- P2O2F4 [P21, #4]: PBE+D3 calculated density 2.15 g/cm3
- RbTlI2 [I41/amd]: r²SCAN calculated density 4.79 g/cm3, E_hull (compound itself excluded from the hull) 4 meV/atom, cohesion energy 2.57 eV per atom
- Na2MnF5 [P-1, #2]: r²SCAN+U+rVV10 calculated density 3.24 g/cm3, E_hull (compound itself excluded from the hull) 32 meV/atom
- (SeOCl2)(BrCl)2 [P1]: optB86b-vdW calculated density 2.83 g/cm3, E_hull (compound itself excluded from the hull) 61 meV/atom
- ScCoH3 [Cmcm, #63]: r²SCAN calculated density 4.58 g/cm3, E_hull (compound itself excluded from the hull) -13 meV/atom, cohesion energy 3.65 eV per atom
- IrSbTe [P213]: r²SCAN+D4 calculated density 11.06 g/cm3, E_hull (compound itself excluded from the hull) -99 meV/atom [experiment: density 11.2 g/cm³ (pyrite type, 298 K, ordered, X-ray density)]
- LiAlS2 [Pna21]: r²SCAN calculated density 2.05 g/cm3, E_hull (compound itself excluded from the hull) -89 meV/atom, cohesion energy 4.24 eV per atom
- Rb5Au3O2 [Pbam]: GGA-PBE calculated density 5.49 g/cm3, E_hull (compound itself excluded from the hull) -7 meV/atom, cohesion energy 2.65 eV per atom
- HfNb4BC4 [R-3m, #166]: r²SCAN calculated density 8.66 g/cm3, E_hull (compound itself excluded from the hull) 59 meV/atom, cohesion energy 7.61 eV per atom, DOS at E_F 0.31 per eV per atom
- CsCaZnCl5 [C2/c]: r²SCAN+rVV10 calculated density 2.81 g/cm3, E_hull (compound itself excluded from the hull) 33 meV/atom, cohesion energy 3.59 eV per atom
- cubic SrF2: GGA-PBE calculated density 4.15 g/cm3, E_hull (compound itself excluded from the hull) -1366 meV/atom, cohesion energy 5.24 eV per atom [experiment: density 4.24 g/cm³ (fluorite), cohesive energy 5.28 eV per atom (heats of formation)]
- Be3As2 [P-4m2, #115]: r²SCAN calculated density 4.00 g/cm3, E_hull (compound itself excluded from the hull) 11 meV/atom, cohesion energy 3.59 eV per atom